First-principles data

| formula | case | theory | remark | calculated change in the band gap on doping (between the host-like band edges) [eV] |
|---|---|---|---|---|
| heavily doped β-Ga$_2$O$_3$ (C2/m) in which Si occupies 2.5% of the Ga positions (N_Si = 9.5×10²⁰ cm⁻³) | neutral dopants periodically arranged on sites with 4-fold oxygen coordination, undoped lattice constants from r2SCAN, SOC omitted | LAK on r²SCAN geometries | the same calculation in HSE06 missed its lab check | -0.009 |
| InGaZnO$_4$:Al (R3m) at a doping concentration of 7.7×10²⁰ cm⁻³ (6.25% of Zn replaced) | Ga/Zn layer-ordered crystal, periodic neutral dopants, pristine r2SCAN cell, no SOC | LAK on r²SCAN geometries | the same calculation in HSE06 missed its lab check | 0.038 |
| magnesium-doped InAs (F-43m) with a dopant concentration of 6.6×10²⁰ atoms/cm³ (3.7% of the indium replaced) | neutral dopant repeated periodically, cell clamped at the dopant-free r2SCAN+rVV10 lattice, SO coupling ignored | r2SCAN | the same calculation in HSE06 missed its lab check | 0.076 |
| Nb-substituted β-Ga$_2$O$_3$ (C2/m, Nb on Ga sites, Nb/(Nb+Ga) = 8.33 at.%, 3.2×10²¹ cm⁻³) | uncharged dopants in a regular array, each next to 6 oxygen atoms, r2SCAN lattice as before doping, mirror-only site symmetry, SOC ignored | HSE06 on r²SCAN geometries | this method missed its lab check; other states lie between the host-like edges | 0.319 |
| 2H-MoS$_2$ (P63/mmc) substitutionally doped with tantalum to 3.7×10²⁰ cm⁻³ (2% of the molybdenum sites) | non-SOC calculation, bulk layered phase, ordered array of charge-neutral dopants, undoped lattice constants from r2SCAN+rVV10 | r²SCAN on r²SCAN+rVV10 geometries | the same calculation in HSE06 missed its lab check | -0.024 |
| selenium-doped GaAs (F-43m) with a dopant concentration of 3.4×10²⁰ atoms/cm³ (1.56% of the arsenic replaced) | regularly spaced neutral dopants, constrained to the pristine r2SCAN cell, no SO coupling | r2SCAN | the same calculation in HSE06 missed its lab check | -0.029 |
| aluminum-doped SiGe (F-43m) with a dopant concentration of 8.7×10²⁰ atoms/cm³ (3.7% of the silicon replaced) | ordered alloy, periodically repeated neutral dopants, lattice constants fixed at the undoped r2SCAN values, no SOC | HSE06 on r²SCAN geometries | this method missed its lab check | -0.105 |
| Si (Fd-3m) with As on 0.781% of the Si sites (3.9×10²⁰ cm⁻³) | periodic array of neutral dopants, at the undoped r2SCAN lattice, no spin-orbit coupling | LAK on r²SCAN geometries | the same calculation in HSE06 missed its lab check | -0.017 |
| InGaZnO4 (R3m) with Ca on 11.1% of the Zn sites (1.4×10²¹ cm⁻³) | crystal with Ga and Zn in separate layers, periodic array of neutral dopants, at the undoped r2SCAN lattice, no spin-orbit coupling | HSE06 on r²SCAN geometries | this method missed its lab check | 0.151 |
| c-Ge (Fd-3m) at a substitutional Tl doping level of 6.8×10²⁰ cm⁻³ (atomic fraction 1.56%) | periodically repeated neutral dopants, lattice constants fixed at the undoped r2SCAN values, no SOC, L-point conduction band edge | TASK on r²SCAN geometries | the same calculation in HSE06 missed its lab check; the band edge that is followed isn't the host's outermost in this method | -0.122 |
| Zn-site-doped ZnO (P63mc, [Lu]/([Lu]+[Zn]) = 6.25%, N_Lu = 2.6×10²¹ cm⁻³) | regularly spaced neutral dopants, constrained to the pristine r2SCAN cell, no SO coupling | r2SCAN | the same calculation in HSE06 missed its lab check | -0.015 |
| Ga-doped 3C-SiC (F-43m, 7.6×10²⁰ cm⁻³, 1.56% of Si sites substituted) | regularly spaced neutral dopants, constrained to the pristine r2SCAN cell, no SO coupling | r2SCAN | the same calculation in HSE06 missed its lab check | -0.052 |